{"compound": "Ag3Cu5", "space_group": "P2/m", "system": "+1.5% biaxial strain in the (001) plane", "method": "PBEsol", "volume per atom [Å³/atom]": 13.6}
{"compound": "MnNi2Li", "space_group": "#225", "system": "lattice parameters set to MnPd2Li values", "method": "PBEsol", "θ_D from elastic constants [K]": 325.2}
{"compound": "Ba2Co3P3", "space_group": "Immm", "system": "on the lattice of Ba2Pd3P3", "method": "PBEsol", "calculated band gap [eV]": 0.00}
{"compound": "Ti5Co6Cu", "space_group": "#71", "system": "+3% axial strain in the [001] direction", "method": "r2SCAN", "a [Å]": 4.070, "b [Å]": 5.931, "c [Å]": 12.40, "D_calc [g/cm3]": 7.282, "average nearest-neighbor distance ⟨d_NN⟩ [Å]": 2.483, "distance from titanium to the closest atom in its first coordination shell [Å]": 2.447}
{"compound": "CaZnSi", "space_group": "P63/mmc", "method": "PBEsol", "density of states within about 0.2 eV of the Fermi energy [states/eV per atom]": 0.240}
{"compound": "ZnTe", "space_group": "#181", "system": "(11-20) biaxial strain, ε = -3.6%", "method": "HSE06", "effective mass of electrons [m_0]": 0.09, "expt.": "unstrained ZnTe (F-43m): electron mass = 0.12 m_e (weighted average over directions)"}
{"compound": "W2SnS5Te", "space_group": "Cm", "method": "HLE17", "m_h* (harmonic average over directions) [m_0]": 0.713}
{"compound": "MgCuS2", "space_group": "#156", "method": "LDA", "density of states within about 0.2 eV of the Fermi energy [states/eV per atom]": 0.598, "average Fermi velocity [10⁵ m/s]": 3.116, "shear modulus (VRH average) [GPa]": 7.37, "aggregate Young's modulus Y (VRH) [GPa]": 21.37, "elastic modulus C11 [GPa]": 89.61, "elastic modulus C12 [GPa]": 62.05}